Simulation summary

1. (100)-oriented CaRhGeSi2 surface [No. 107], d_slab = 4.2 Å: DFT (r2SCAN) (remark: doubtful) N(E) within ~0.2 eV of EF 0.493 states/eV per atom
2. Hf10VSnSb4 [C2], Zr substituting for Hf (6-fold site), 1 in 20: DFT (r2SCAN) N(E) within ~0.4 eV of EF 0.728 states/eV per atom